Calculated properties

According to r2SCAN+U+rVV10, NiSeO3 (space group C2/m) has an energy cost of exfoliation per unit area (ΔE_exf) of 22.4 meV/Å^2, an E_exf per atom of 51 meV per atom, a monolayer ionization energy of 5.82 eV, a monolayer EA of 2.37 eV and a geometric thickness of one layer (without vdW radii) of 3.89 Å. According to hybrid DFT (HSE06), the Zn_i defect in K2Zn(H2P2O7)2·2H2O (space group P-1, triclinic) (remark: further charges may be stable) has a (+2/+1) level relative to the valence band maximum of 3.68 eV, a (+2/+1) level's depth below the conduction band minimum of 3.46 eV, a (+1/0) level relative to the valence band maximum of 4.12 eV and a (+1/0) level's depth below the conduction band minimum of 3.02 eV. According to r2SCAN with HSE06 band edges, the Vac_Na defect in antifluorite Na2S (space group Fm-3m, cubic) (at the defect's most favorable μ limit) (remark: further charges may be stable) has a formation energy (charge 0, Fermi level at VBM) of 1.07 eV and a formation energy (charge -1, Fermi level at VBM) of 2.37 eV. According to hybrid DFT (HSE06), interstitial H in Ba2MgBi2 (space group Cmc21) has a (+1/-1) level relative to the valence band maximum of 0.26 eV and a (+1/-1) level's depth below the conduction band minimum of 0.69 eV. At the DFT (r2SCAN) level, the (10-11) WSc2Ba3O9 surface (space group P-3m1, trigonal) (terminated by a half-occupied layer of BaO, with ScO2 beneath) shows an outward displacement of the outermost Ba atoms relative to the slab centre of 0.01 Å and an outward displacement of the outermost O atoms relative to the slab centre of 0.63 Å. At the DFT (r2SCAN) level, the (10-10) surface of NiAs-type CrSb (space group P63/mmc) (ending in Sb over 2 Cr) shows a mean in-plane tensile surface stress of -0.2 N/m. At the r2SCAN+rVV10 with HSE06 band edges level, N on Se's site in Ba2HfSe2S2 (space group I4/mmm) (remark: further charges may be stable) shows a free-to-bound emission linewidth at 300 K (electron capture in charge state 0) of 0.36 eV. At the r2SCAN+rVV10 level, ordered Ba0.5Sr0.5Al (space group Cmcm, orthorhombic) shows an energy cost of exfoliation per unit area (ΔE_exf) of 39.0 meV/Å^2, an E_exf per atom of 174 meV per atom, an exfoliation energy E_exf referenced to a more stable stacking sequence of 39.4 meV/Å^2, a single-layer electronic density of states at the Fermi energy of 0.85 per eV per atom and a work function of the layer of 2.59 eV. According to r2SCAN+rVV10, the (001) BeCu2SiTe4 surface (space group I-42m, tetragonal) (terminated by a half-occupied layer of Cu, with 2 Te beneath, from the bulk band edges) has an ionization energy of 4.27 eV. According to hybrid DFT (HSE06), the (001) SmRb3P2S8 surface (space group P21, monoclinic) (Rb-terminated, with S beneath, from the bulk band edges) (remark: 4f levels left out) has an ionization energy of 5.13 eV. At the DFT (r2SCAN) level, the neutral Vac_C defect in La2Si4CN6 (space group Pnma, orthorhombic) (C-rich growth conditions) (remark: Another defect let the crystal relax to a form that is 2 meV per atom lower, so the crystal is unstable at 0 K, and these numbers are for the undistorted form) shows an E_form of 5.07 eV. At the hybrid DFT (HSE06) level, the (10-11) PdCa4O6 surface (space group R-3c, rhombohedral) (O-terminated, with 2 Ca beneath, from the bulk band edges) shows an ionization energy of 4.91 eV.